DFT results

We ran PBEsol+U on the (010) facet of HgCu2SiSSe3 in Cm (film 8.0 angstroms in thickness) (remark: doubtful: it includes the strain energy of another functional's geometry) and found that its surface energy per unit area is 0.5 J/m^2.
We ran PBEsol on the (010) surface of Zr2TiC2 in C2/m (7.0 Å film) and found that its surface energy per unit area is 1.8 J/m^2.
We ran HSE06 on the (101) surface of PtAu4 in I4/m (10.3 Å film) (remark: doubtful: it includes the strain energy of another functional's geometry) and found that its surface energy per unit area is 1.2 J/m^2.
When the (010) surface of La3GeS2 in Immm (8.9 Å film) is calculated with MACE-MPA-0 (machine-learned potential), the surface energy per unit area is 0.6 J/m^2.
We ran LDA on the (101) facet of ZrMgN2 in I41/amd (film 4.0 angstroms in thickness) and found that its surface energy per unit area is 1.7 J/m^2.
We ran MACE-MPA-0 (machine-learned potential) on the (001) facet of AlNiRu in Cmcm (film 5.7 angstroms in thickness) and found that its surface energy per unit area is 2.1 J/m^2.
When the (100) surface of Ti6RhCu in I4/mmm (6.4 Å film) is calculated with PET-MAD-S 1.6 (machine-learned potential), the surface energy per unit area is 2.1 J/m^2.
We ran SevenNet-l3i5 (machine-learned potential) on the (110) facet of Cr3V5 in P4/mmm (film 6.1 angstroms in thickness) and found that its surface energy per unit area is 2.8 J/m^2.
We ran PBEsol on the (10-11) facet of Bi6Ca8Sr in R-3 (film 14.8 angstroms in thickness) and found that its surface energy per unit area is 0.6 J/m^2.
When the (010) facet of In2AgTe3I in Cm (film 11.1 angstroms in thickness) is calculated with sX-LDA (remark: doubtful: it includes the strain energy of another functional's geometry), the surface energy per unit area is 0.4 J/m^2.
We ran HSE06 on the (110) facet of Al2Ni2PtRu in P4mm (film 7.9 angstroms in thickness) (remark: doubtful: it includes the strain energy of another functional's geometry) and found that its surface energy per unit area is 1.9 J/m^2.
When the (010) facet of CuSbSe in Pnma (film 8.2 angstroms in thickness) is calculated with MACE-MPA-0 (machine-learned potential), the surface energy per unit area is 0.3 J/m^2.
We ran BLYP on the (001) facet of Cu4CaP2 in P42/mnm (film 7.5 angstroms in thickness) (remark: doubtful: it includes the strain energy of another functional's geometry) and found that its surface energy per unit area is 0.8 J/m^2.
When the (010) facet of Sn3ScMg2 in Cmmm (film 14.3 angstroms in thickness) is calculated with HSE06 (remark: doubtful: it includes the strain energy of another functional's geometry), the surface energy per unit area is 0.5 J/m^2.
When the (110) facet of Rh2NbCa in P4/mmm (film 4.4 angstroms in thickness) is calculated with HSE06 (remark: doubtful: it includes the strain energy of another functional's geometry), the surface energy per unit area is 1.3 J/m^2.
We ran HSE06 on the (101) facet of RhTa in P4/mmm (film 4.6 angstroms in thickness) (remark: doubtful: it includes the strain energy of another functional's geometry) and found that its surface energy per unit area is 2.3 J/m^2.